First-principles data

LAK on r²SCAN geometries run on amorphous In-Ga-Zn oxide (In:Ga:Zn = 5:1:6), O atom (bonded to 1 In and 3 Zn; 3.10 Å from the defect) at an O vacancy (charge 0; the missing O was bonded to 1 In and 2 Zn; nearest metals In at 1.3 Å, Zn at 1.7 Å, Zn at 2.7 Å, Zn at 2.8 Å and Zn at 3.2 Å) (remark: such values missed their lab check; a learned potential made the glass; includes a lasting rearrangement of the glass) finished: ¹⁷O quadrupole coupling constant (C_Q) = -1.65 MHz
r²SCAN+rVV10 run on Al2O3(0001) (α phase, hydroxylated, terminal OH: 5.1 nm⁻², bridging OH: 5.1 nm⁻²), N atom (in C9H17N2Zr; bonded to 2 C and Zr; one of 2 alike) of the adsorbed product of the step O-H* + ZrCp(NMe2)3 → O-Zr(C5H5)(NMe2)2* + HNMe2, coverage 0.73 × 10¹⁴ cm⁻² (remark: the product may have lower forms) finished: d_min(N–C) = 1.45 angstrom, largest bond length d(N–C) = 1.46 angstrom, N–Zr bond length = 2.04 angstrom, Δz above the uppermost heavy atom of the adsorbate-free surface = 2.7 angstrom
LC-ωPBE-D3(BJ)/SMD//B3LYP-D4 run on the aqueous cleavage of the Si-N bond of Si(NH2)2F-NHSiH3 (a cluster model of silicon nitride) by water (helped by H3PO4), 3 further explicit waters, etchant at 1 mol/L, associative path (remark: this method missed its lab check; probably overstates the barrier, as another protonated group would leave first; another of the molecules may react from a side branch more easily; ωB97M-V's Si-N barriers are far below those from measured etch rates) finished: Δ‡G at 25 °C (greatest increase from the reactants or any preceding local minimum) = 66.5 kJ mol⁻¹, log10 of the Eyring rate constant per bond (s⁻¹) at 25 °C and 1 M etchant = 1.1
DFT-HSE06 run on zinc selenide, Sn substituting for Zn, net magnetization 1 μB (q = +1), 0 μB (q = 0) (remark: such values missed their lab check) finished: reorganization energy in charge state +1, from the optimized geometry of charge state 0 = 0.40 eV, S_HR in charge state +1, from the geometry of charge state 0 = 21, accepting-mode phonon energy ħΩ for charge state +1, along the +1/0 configuration coordinate = 18 meV, reorganization energy in charge state 0, from the optimized geometry of charge state +1 = 0.43 eV, S_HR in charge state 0, from the geometry of charge state +1 = 22, accepting-mode phonon energy ħΩ for charge state 0, along the +1/0 configuration coordinate = 18 meV
PBEsol + non-self-consistent spin-orbit coupling on rescaled r²SCAN geometries run on HfSi2 (Cmcm), free-standing 1.48 nm diameter [100] nanowire, 39 atoms per repeat, as Hf13Si26, 300 K, current along the wire (remark: not checked against measurements; partly reconstructed from the ideal cut) finished: ballistic conductance = 4.00 G₀, ballistic Landauer conductance per cross-sectional area G/A = 0.182 ×10¹⁵ S/m², specific ballistic conductance (G/A) divided by its bulk value = 0.492, bulk-normalized conductivity (CRTA, same τ as bulk) = 0.204
r²SCAN ΔSCF on r²SCAN+rVV10 geometries run on amorphous InGaZnO4 with a surface OH density of 6.9 nm⁻², Si atom (in C8H23N2Si; bonded to 2 H and 2 N, and to O of the surface) of reacted SiH2(NEt2)2 (turned into C8H23N2Si (with H from the slab, on Ga and O)), coverage 0.43 × 10¹⁴ cm⁻² (remark: not checked against measurements; one small patch, and a learned potential made the glass; the surface is metastable, as it has a lower form; other products may be lower) finished: core-electron binding-energy shift, Si 2p3/2, relative to Si bonded to 2 H and 2 N in SiH2(NEt2)2 gas = -0.01 eV, initial-state part of the Si 2p3/2 shift (relative to Si bonded to 2 H and 2 N in gaseous SiH2(NEt2)2) = 1.01 eV, final-state (screening) part of the Si 2p3/2 shift (relative to Si bonded to 2 H and 2 N in gaseous SiH2(NEt2)2) = -1.02 eV
DFT-r2SCAN run on non-crystalline In-Zn oxide of metal composition In:Zn = 1:3, O atom (bonded to 1 In and 3 Zn; 3.79 Å from the defect) at two interstitial H from a split H2 (charge 0; as one H on metal and a hydroxyl; the metals nearest to either H are Zn at 1.6 Å, Zn at 2.3 Å, Zn at 2.4 Å, Zn at 2.4 Å and Zn at 2.6 Å) (remark: such values missed their lab check; a learned potential made the glass) finished: ¹⁷O quadrupole coupling constant (C_Q) = 0.82 MHz, quadrupolar asymmetry = 0.26
TASK run on (V_O + H) near the interface of amorphous Al2O3 with overlying orthorhombic Hf0.5Zr0.5O2(100), at a depth of 0.7 Å in amorphous Al2O3 from interface 1 (remark: one site in one model; shallow levels aren't counted; the passivant doesn't stay bonded at the defect; its depth differs with its charge) finished: stable charge state with the Fermi level at the VBM of orthorhombic Hf0.5Zr0.5O2 = 3 e, most stable charge state for E_F at the conduction band minimum of orthorhombic Hf0.5Zr0.5O2 = 1 e
r²SCAN+rVV10 run on NF3 adsorbed on fluorinated bixbyite In2O3(111), with 3.4 bridging F per nm², coverage 0.56 per nm², intact (remark: not checked against measurements; at best metastable, as a reacted form is lower in r2SCAN+rVV10) finished: adsorption energy (negative if bound) = -0.44 eV
HSE06 ΔSCF on r²SCAN geometries run on monoclinic zirconia, Ge substituting for Zr complexed with Mg substituting for Zr, charge -2, atom: O with 1 Ge at 1.83 Å, 1 Mg at 2.12 Å and 1 Zr at 2.12 Å, 1.8 Å from the defect (remark: such values missed their lab check) finished: O 1s core-level shift relative to the same site in the perfect crystal = -0.44 eV, O 1s binding energy minus its site-averaged value in the defect-free lattice = -0.69 eV
r²SCAN+rVV10//rev-vdW-DF2 run on RhF6 adsorbed on Si-terminated MnP-type RhSi(011) (axes b < a < c) precovered with 7.6 Cl per nm², 1.58 nm² cell (remark: the same calculation in rev-vdW-DF2 missed its lab check on clean surfaces; the layer rearranges into a higher form than its reference, and a lower one may exist; an adsorbed state may be short-lived; it may split as it lands) finished: adsorption energy E_ads (negative = bound) = -4.99 eV, change in E_ads with respect to the pristine surface (positive = less strongly bound) = 1.88 eV
HSE06 on r²SCAN geometries run on a-InGaZnO (In:Ga:Zn = 2:1:2), O atom (bonded to 2 In and 1 Zn; 2.90 Å from the defect) at interstitial H (charge +1; as a hydroxyl; nearest metals Zn at 2.4 Å, In at 2.7 Å, In at 2.7 Å, In at 2.8 Å and Zn at 2.9 Å) (remark: such values missed their lab check; a learned potential made the glass) finished: ¹⁷O quadrupole coupling constant (C_Q) = 4.41 MHz
TASK run on Ge on Si's site near the interface of SiO2 on Si0.75Ge0.25(001) strained to Si, interface 2, depth 1.8 Å into a-SiO2, 4 oxygen neighbors (remark: one site in one model; shallow levels aren't counted) finished: q (E_VBM ≤ E_F ≤ E_CBM, Si0.75Ge0.25) = 0.00 e
DFT-r2SCAN run on a-InGaZnO (In:Ga:Zn = 3:1:1), Zn atom (bonded to 4 O; 3.71 Å from the defect) at an O vacancy holding one H (charge +1; as H on metal; the missing O was bonded to 2 In and 2 Zn; nearest metals Zn at 1.9 Å, Zn at 1.9 Å, In at 2.1 Å, In at 2.5 Å and Zn at 3.7 Å) (remark: not checked against measurements; a learned potential made the glass; without the cell's charged background, about 0.2 eV higher per unit of positive charge; with the core hole its sign may differ) finished: initial-state Zn 1s core-level shift (CLS) from the mean Zn binding energy in the defect-free film = -0.11 eV, initial-state Zn 1s core-level binding energy shift relative to the same atom in the defect-free structure = -0.11 eV
RPBE//rev-vdW-DF2 run on Rh(CH2CHCH2)2(CH2CHCH)(ads) → Rh(CH2CHCH2)2(ads) + CH2CHCH(ads) on Rh(100) (remark: a bond is so stretched that an adsorbate may be little more than its pieces; the path may not begin at the reactant's pose) finished: forward activation barrier from the adsorbed reactant = 0.16 eV
HSE06 ΔSCF on r²SCAN+rVV10 geometries run on hydroxylated (0001) slab of wurtzite ZnO (bridging OH: 5.6 nm⁻²), Cl atom (bonded to B) of intact adsorbed BCl3, coverage 0.92 × 10¹⁴ cm⁻² (remark: not checked against measurements; the slab has an unscreened polarization field; at best metastable, as a reacted form is lower; a bond of the surface opens) finished: Cl 2p3/2 BE shift (reference: Cl attached to B in BCl3 vapor) = -4.82 eV
DFT-r2SCAN run on a-InGaZnO (In:Ga:Zn = 3:2:1), Zn atom (bonded to 4 O; 3.70 Å from the defect) at an O vacancy holding two H (charge 0; as two H on metals; the missing O was bonded to 1 In, 1 Ga and 1 Zn; nearest metals Ga at 1.8 Å, Zn at 1.9 Å, In at 2.2 Å, Ga at 3.2 Å and Ga at 3.5 Å) (remark: not checked against measurements; a learned potential made the glass; with the core hole its sign may differ) finished: initial-state Zn 1s core-level shift (CLS) from the mean Zn binding energy in the defect-free film = 0.29 eV, initial-state Zn 1s core-level binding energy shift relative to the same atom in the defect-free structure = 0.07 eV
HSE06-D3(BJ)//r²SCAN+rVV10 run on GaAs(100) (2×2) with As-dimer termination, one H on each dimer, etch step *AsH + HI(g) → I (on 2 Ga) + *AsH-H (HI splitting its H-I bond), cell area 1.28 nm² (remark: not checked against measurements) finished: E_ads of the reactant prior to reaction (more negative = stronger binding) = -0.54 eV, reaction energy ΔE_r from the isolated reactants to the product = -1.04 eV
TASK on r²SCAN+rVV10 geometries run on a shorted capacitor of wurtzite AlN (0001) between Ru(0001) electrodes, 8 cation planes thick, hcp Ru strained to fit the film, abrupt single-domain model, with 1/3 N removed for each outermost cation at its top interface, polarized toward the top interface (remark: not checked against measurements; sensitive to the k-mesh in the reference capacitor) finished: change in conduction band offset at the top electrode relative to the stoichiometric interface = -3.00 eV
DFT-HSE06 run on MgAl2O4 spinel (Fd-3m), interstitial Au, with the pure elements as reservoirs (remark: a lower state may be missing; not checked against measurements) finished: formation energy ΔE_f with the Fermi level at the center of the bandgap = 7.74 eV, equilibrium charge state for a mid-gap Fermi level = 1 e, E_f(q = +4, E_F = E_VBM) = 0.67 eV, E_f(q = +3, E_F = E_VBM) = 1.27 eV, E_f(q = +2, E_F = E_VBM) = 2.53 eV, E_f(q = +1, E_F = E_VBM) = 4.15 eV
HSE06+D3(BJ) run on W replacing Hf near the interface of amorphous HfO2 on a single WS2 layer, interface 1, depth 2.8 Å into a-HfO2, 6 oxygen neighbors (remark: one site in one model; not converged with the cell's size; this method missed its lab check) finished: U_eff (q = +1) = 0.99 eV
rev-vdW-DF2 run on Zn(C2H5)2* → Zn(C2H5)* + C2H5* on the Mo(110) surface with 2.3 (Cp) nm⁻² preadsorbed, A = 1.75 nm² (remark: this method missed its lab check on clean surfaces' barriers; no saddle was found on the path) finished: proposed-path barrier height above the adsorbed initial state = 0.09 eV, peak energy of the proposed reaction pathway with respect to the gaseous reactant = -1.42 eV
finite-field PBEsol run on OH-terminated α-cristobalite SiO2(101) with 4.9 single Si-OH groups per nm², those unreacted O-H bonds that were held in place (5 per cell) around the step O-H* + RuCp2 → O-Ru(C5H5)* + CpH, simulation cell of 1.6 nm² (remark: not checked against measurements; the product may have lower forms; each bond is taken as a local mode) finished: total IR absorption intensity of these bonds' stretches in the step's product state (E-field along the surface normal) = 22 km/mol
HSE06 ΔSCF on r²SCAN+rVV10 geometries run on bare Ge(100) in the p(2×2) buckled-dimer reconstruction, Cl atom (in Cl2Si; bonded to Si; one of 2 alike) of the adsorbed product of the step SiCl3* → SiCl2* + Cl* (earlier: Si2Cl6 dissociates at its bond to SiCl3; SiCl3 = trichlorosilyl), coverage 0.78 × 10¹⁴ cm⁻² (remark: not checked against measurements; the product may have lower forms) finished: Cl 2p3/2 BE shift (reference: Cl attached to Si in Si2Cl6 vapor) = -2.60 eV